| Crystal | System | Theory | Remark | Result |
|---|---|---|---|---|
| clean C54-TiSi$_{2}$(001) | surface Ti atom (bonded to 5 Si, and to O of the adsorbate; level with the adsorbate-free surface's top heavy atom) beside reacted O2 (split into 2 × O (on Si and Ti)), coverage 0.64 per nm² | PBEsol ΔSCF on r²SCAN+rVV10 geometries | its lab check passed, but had no case like this; the thin slab distorts; the surface is metastable, as it has a lower form; its calibration, in a metal, may not carry over; other products may be lower | core-level Ti 2p3/2 binding energy (from the Fermi level, calibrated to one measured line) 454.30 eV |
| clean TiN(100) slab | surface Ti atom (bonded to 5 N, and to N of the adsorbate; 0.1 Å below the adsorbate-free surface's top heavy atom) beside intact adsorbed Zr(NMe2)4, coverage 0.86 per nm² | RPBE ΔSCF on r²SCAN+rVV10 geometries | its lab check passed, but had no case like this; its calibration, in a metal, may not carry over | core-level Ti 2p3/2 binding energy (from the Fermi level, calibrated to one measured line) 454.65 eV |
| pristine (001) facet of anatase TiO$_{2}$ | surface Ti atom (bonded to 5 O; 0.6 Å below the surface's top heavy atom; one of 9 alike) | HSE06 ΔSCF on r²SCAN+rVV10 geometries | the real surface's full reconstruction is left out; its calibration, in a metal, may not carry over; less sure, as electrons probably drifted into a level that the hole pulls down; less sure for a transition metal in a compound | core-level Ti 2p3/2 binding energy (from the vacuum level, calibrated to one measured line) 462.69 eV |